Calculated properties

## the gas-phase dissociative ionization e⁻ + MgCl(OSiMe3) → Mg(OSiMe3)⁺ (rearranged) + Cl + 2 e⁻
CCSD(T)//ωB97X-D3(BJ) results
remark: not checked against measurements
0 K thermochemical threshold energy: 11.83 eV

## dissociative electron attachment to gas-phase Cr(C6H6) giving Cr⁻ + C6H6
ωB97M-V//ωB97X-D3(BJ) results
remark: not checked against measurements
0 K thermochemical threshold energy: -0.51 eV